Computed values

Q: What does r2SCAN meta-GGA give for a Ga atom (neighbours O at 1.82, 1.83 and 1.91 Å; nearest metal Ga at 2.81 Å; 2.03 Å from the defect) with the most spin in its sphere at an O vacancy (charge +1; the missing O was bonded to 1 In, 1 Ga and 1 Zn; nearest metals Ga at 2.0 Å, Zn at 2.2 Å, In at 2.3 Å, In at 2.9 Å and Zn at 3.2 Å) in amorphous mixed oxide of indium, gallium and zinc in the atomic proportions 2:1:3 (remark: a learned potential made the glass; this form is never the stable one in HSE06)?
A: The s-orbital spin population in the atom's PAW sphere is 0.082 electrons, the p-electron spin moment of the atom within its PAW sphere is 0.099 electrons and the n_d↑ − n_d↓ in the atom's PAW sphere is 0.004 electrons.

Q: What does r2SCAN meta-GGA give for an In atom (neighbours O at 2.10, 2.17, 2.23, 2.25, 2.33 and 2.33 Å; nearest metal Zn at 3.27 Å; 5.01 Å from the defect) at an O vacancy (charge +1; the missing O was bonded to 2 Ga and 1 Zn; nearest metals Ga at 1.7 Å, Ga at 1.7 Å, Zn at 2.6 Å, Ga at 3.3 Å and Zn at 3.5 Å) in amorphous mixed oxide of indium, gallium and zinc in the atomic proportions 1:3:2 (remark: a learned potential made the glass; this form is never the stable one in HSE06)?
A: The s-orbital spin population in the atom's PAW sphere is 0.003 electrons, the p-electron spin moment of the atom within its PAW sphere is 0.002 electrons and the n_d↑ − n_d↓ in the atom's PAW sphere is 0.001 electrons.

Task: estimate the LAK on r²SCAN geometries result for an O atom (neighbours Ga at 1.87 Å (which has 4 O), In at 2.08 Å (5 O), In at 2.17 Å (4 O), Zn at 2.37 Å (6 O); 3.44 Å from the defect) at an O vacancy (charge +1; the missing O was bonded to 2 In, 1 Ga and 1 Zn; nearest metals In at 1.9 Å, Zn at 2.3 Å, In at 2.8 Å, Ga at 3.3 Å and Ga at 3.4 Å) in a-InGaZnO4 model prepared by cooling at 270 K/ps (remark: a learned potential made the glass; it may ionize in a larger cell; this form is never the stable one in HSE06).
Answer: s-orbital spin population in the atom's PAW sphere 0.009 electrons and p-electron spin moment of the atom within its PAW sphere 0.058 electrons

Task: estimate the LAK on r²SCAN geometries result for an H atom (neighbours Ga at 1.63 Å (which has 4 O), Zn at 1.86 Å (4 O); nearest O at 2.52 and 2.54 Å) at an O vacancy holding one H (charge 0; as H on metal; the missing O was bonded to 2 Ga and 1 Zn; nearest metals Zn at 1.8 Å, Ga at 1.9 Å, Zn at 2.5 Å, Ga at 2.8 Å and Ga at 3.3 Å) in amorphous oxide of Ga and Zn in the atomic ratio 1:1 (remark: a learned potential made the glass; this form is never the stable one in HSE06).
Answer: s-orbital spin population in the atom's PAW sphere 0.002 electrons